DFT results

GaB2As3 (Imm2); CAM-B3LYP; computed lowest direct bandgap 4.431 eV